Computed values

an isolated pair of neutral S and Mn atoms, lowest electronic state found, positive if the Mn end is positive
functional: scalar-relativistic r2SCAN
dipole moment function μ(R) at R = 1.8 Å: 4.20 D

gaseous AlH(CH3)2
functional: PBE0-D3(BJ)
μ: 0.67 D
energy of the highest occupied molecular orbital (HOMO): -7.76 eV
computed HOMO-LUMO gap: 6.90 eV
zero-point vibrational energy: 201.6 kJ mol⁻¹
standard molar entropy at 298 K: 318 J/(mol K)

gaseous Ge(SiH3)2, name: bis(silyl)germanium
functional: ωB97M-V without VV10//ωB97X-D3(BJ)
electric dipole moment: 0.61 D

isolated neutral V–Hg atom pair, lowest-energy state found, μ > 0 for Hg(δ+) polarity
functional: scalar-relativistic r2SCAN
dipole moment function μ(R) at R = 2.2 Å: 0.11 D
dipole moment function μ(R) at R = 2.4 Å: -0.68 D
dipole moment function μ(R) at R = 2.6 Å: -0.72 D

gaseous IrO2, name: iridium dioxide
functional: ωB97M-V without VV10//ωB97X-D3(BJ)
electric dipole moment: 0.49 D

gaseous Sn(C17H31N2)Cl (C17H31N2 has SMILES CCCCC(=NC1CCCCC1)[N-]C1CCCCC1), from the crystal with space group Cmc21, 2 formula units per primitive cell
functional: rev-vdW-DF2
electric dipole moment: 4.41 D
mean Sn–Cl bond distance: 2.453 angstrom
mean Sn–N bond distance: 2.235 angstrom

an isolated pair of neutral Nb and I atoms, lowest electronic state found, positive if the I end is positive
functional: scalar-relativistic r2SCAN
dipole moment function μ(R) at R = 1.4 Å: 0.70 D
dipole moment function μ(R) at R = 1.5 Å: -0.45 D
dipole moment function μ(R) at R = 1.6 Å: -0.76 D
dipole moment function μ(R) at R = 1.8 Å: -1.24 D
dipole moment function μ(R) at R = 2 Å: -1.57 D
dipole moment function μ(R) at R = 2.2 Å: -2.04 D

gaseous GeCl3(OtBu), name: (tert-butoxy)trichlorogermane
functional: ωB97M-V without VV10//ωB97X-D3(BJ)
electric dipole moment: 2.55 D

gaseous CBr2I2, name: dibromodiiodomethane
functional: ωB97M-V without VV10//ωB97X-D3(BJ)
electric dipole moment: 0.37 D

gaseous ReEt(CO)5
functional: PBE0-D3(BJ)
molecular dipole moment: 0.32 D
HOMO eigenvalue: -7.38 eV
computed HOMO–LUMO gap: 5.61 eV
ZPVE: 283.5 kJ mol⁻¹
standard molar entropy at 298 K: 525 J/(mol K)
harmonic ν̃ of the most intense IR band: 2109 cm^-1

gaseous Mo(O)Me, name: methyloxomolybdenum
functional: ωB97M-V without VV10//ωB97X-D3(BJ)
electric dipole moment: 2.52 D

gaseous [InMe2(NEtMe)]2
functional: PBE0-D3(BJ)
molecular dipole moment: 0.31 D
HOMO eigenvalue: -6.33 eV
computed HOMO–LUMO gap: 5.92 eV
ZPVE: 955.9 kJ mol⁻¹
standard molar entropy at 298 K: 697 J/(mol K)
harmonic ν̃ of the most intense IR band: 713 cm^-1